## gas-phase dissociation HfCpCl⁻ → HfCl + Cp⁻
ωB97M-V//ωB97X-D3(BJ) results
remark: not checked against measurements
dissociation energy at 0 K: 3.46 eV

## ReOF4⁺ formation from gaseous ReOF5⁺ by neutral loss of F
ωB97M-V//ωB97X-D3(BJ) results
remark: not checked against measurements
dissociation energy at 0 K: 0.34 eV

## CHCl⁺ formation from gaseous HCOCl⁺ by neutral loss of O
ωB97M-V//ωB97X-D3(BJ) results
remark: not checked against measurements
dissociation energy at 0 K: 5.55 eV

## gas-phase dissociation GeMe2(iPr)⁺ → GeMe2⁺ + iPr
ωB97M-V//ωB97X-D3(BJ) results
remark: not checked against measurements
dissociation energy at 0 K: 3.41 eV

## gas-phase dissociation MoCl(OEt)⁺ → Mo(OEt) + Cl⁺
ωB97M-V//ωB97X-D3(BJ) results
remark: not checked against measurements
dissociation energy at 0 K: 10.01 eV

## TaF2⁻ + O dissociation channel of isolated TaOF2⁻
ωB97M-V//ωB97X-D3(BJ) results
remark: not checked against measurements; a ground state's spin is unsure
dissociation energy at 0 K: 8.26 eV

## gas-phase dissociation ZrCl(OMe)2⁺ → Zr(OMe)2 + Cl⁺
ωB97M-V//ωB97X-D3(BJ) results
remark: not checked against measurements; a ground state's spin is unsure; spin-contaminated
dissociation energy at 0 K: 11.94 eV

## the gas-phase dissociation SiBr(NMe2)2⁻ → SiBr(NMe2) + NMe2⁻
ωB97M-V//ωB97X-D3(BJ) results
remark: not checked against measurements
dissociation energy at 0 K: 3.25 eV